DFT results

- bond-breaking step N2O* → NO* + nitrogen adatom on ruthenium (0001) with a preadsorbed PF3 density of 2.9 nm⁻², cell cross-section 1.02 nm^2: RPBE//rev-vdW-DF2 (remark: not checked against measurements) ΔE_rxn (species adsorbed separately) -2.27 eV
- reaction Ni(cyclo[CCHCHCHCH])(CH2CHCH2)* → Ni(CH2CHCH2)* + cyclo[CCHCHCHCH]* on Ni/Si-terminated NiSi(010) (axes b < a < c): rev-vdW-DF2 (remark: this method puts whole depositions too far uphill; an adsorbate's ring lies on the surface, and has nearly left its metal) ΔE_rxn (species adsorbed separately) -0.80 eV
- reaction Zr(CH3CH(CH2)CH3)F3* + H* → ZrF3* + CH3CH(CH3)CH3* on Al-terminated D023-ZrAl3(110): RPBE//rev-vdW-DF2 (remark: this method puts whole depositions too far uphill) ΔE_rxn (species adsorbed separately) -0.19 eV
- bond cleavage in CH3OH* yielding CH2OH* and H* on the (111) facet of Rh after preadsorption of 1.9 C5H4Et per nm², cell cross-section 1.57 nm^2: RPBE//rev-vdW-DF2 (remark: not checked against measurements) ΔE_rxn (species adsorbed separately) 0.25 eV